We ran TM on a Ga substitutional on Zn (Ga_Zn) (next to 4 Al, 4 Ta and 4 Zn) in Ta₂Zn₃Al₃ in Pmmm, no. 47 (1 in 12) (remark: doubtful: it includes the strain energy of another functional's geometry) and found that its ΔE_sub is 0.03 eV.
We ran PET-OMat-S (machine-learned potential) on Mn₂CoAl₂B₂ in Cmmm, no. 65 and found that its V/N is 9.8 Å^3/atom.